Calculated properties

At the r²SCAN level, Y2Ni3AlSi4 (No. 115) shows a resistivity × MFP, worst axis of 37.3 ×10⁻¹⁶ Ω m².
According to r²SCAN, Y2NiPt3In2 (No. 156) has a resistivity × MFP, worst axis of 19.6 ×10⁻¹⁶ Ω m².